According to scalar-relativistic MP2, an isolated pair of neutral P and Ba atoms (lowest electronic state found, relative to the separate atoms) (remark: not checked against measurements) has an interatomic potential energy U(r) at r = 0.3 Å of 5803.3 eV, an interatomic potential energy U(r) at r = 0.35 Å of 3930.6 eV, an interatomic potential energy U(r) at r = 0.6 Å of 890.7 eV, an interatomic potential energy U(r) at r = 0.7 Å of 539.6 eV, an interatomic potential energy U(r) at r = 0.8 Å of 345.7 eV and an interatomic potential energy U(r) at r = 0.9 Å of 235.2 eV.
At the scalar-relativistic r²SCAN level, the Cl + Cd system (two neutral atoms in free space) (lowest electronic state found, relative to the separate atoms) (remark: not checked against measurements) shows an interatomic potential energy U(r) at r = 2.2 Å of -2.048 eV.
At the scalar-relativistic LDA level, the Fe + Ga system (two neutral atoms in free space) (lowest electronic state found, relative to the separate atoms) (remark: not checked against measurements) shows an interatomic potential energy U(r) at r = 0.6 Å of 673.3 eV, an interatomic potential energy U(r) at r = 0.7 Å of 396.2 eV, an interatomic potential energy U(r) at r = 0.8 Å of 241.3 eV, an interatomic potential energy U(r) at r = 0.9 Å of 146.6 eV, an interatomic potential energy U(r) at r = 1 Å of 89.03 eV and an interatomic potential energy U(r) at r = 1.1 Å of 54.48 eV.
According to scalar-relativistic ωB97M-V, the S + Te system (two neutral atoms in free space) (lowest electronic state found, relative to the separate atoms) (remark: not checked against measurements) has an interatomic potential energy U(r) at r = 2.2 Å of -3.478 eV.
According to scalar-relativistic Hartree-Fock, the H + Lu system (two neutral atoms in free space) (lowest electronic state found, relative to the separate atoms) (remark: not checked against measurements) has an interatomic potential energy U(r) at r = 1.3 Å of 1.225 eV, an interatomic potential energy U(r) at r = 1.4 Å of -0.209 eV and an interatomic potential energy U(r) at r = 1.5 Å of -1.204 eV.
At the scalar-relativistic ωB97M-V level, a neutral Ti atom interacting with a second neutral Ti atom in vacuum (lowest electronic state found, relative to the separate atoms) (remark: not checked against measurements) shows an interatomic potential energy U(r) at r = 1.1 Å of 39.50 eV, an interatomic potential energy U(r) at r = 1.2 Å of 23.52 eV, an interatomic potential energy U(r) at r = 1.3 Å of 13.34 eV, an interatomic potential energy U(r) at r = 1.4 Å of 7.070 eV, an interatomic potential energy U(r) at r = 1.5 Å of 3.443 eV and an interatomic potential energy U(r) at r = 1.6 Å of 1.394 eV.
At the scalar-relativistic CCSD(T) level, the Mg + Au system (two neutral atoms in free space) (lowest electronic state found, relative to the separate atoms) (remark: not checked against measurements) shows an interatomic potential energy U(r) at r = 2 Å of -0.301 eV and an interatomic potential energy U(r) at r = 2.2 Å of -1.348 eV.
According to scalar-relativistic ωB97M-V, an isolated pair of neutral Ti and I atoms (lowest electronic state found, relative to the separate atoms) (remark: not checked against measurements) has an interatomic potential energy U(r) at r = 0.6 Å of 1075.5 eV, an interatomic potential energy U(r) at r = 0.7 Å of 635.4 eV, an interatomic potential energy U(r) at r = 0.8 Å of 403.0 eV, an interatomic potential energy U(r) at r = 0.9 Å of 268.1 eV, an interatomic potential energy U(r) at r = 1 Å of 181.4 eV and an interatomic potential energy U(r) at r = 1.1 Å of 121.7 eV.